compound	space group	functional	mean distance between the titanium site and the 5 closest atoms [Å]
monoclinic titanium(III) nitride (TiN)	Cm	DFT (r2SCAN)	2.096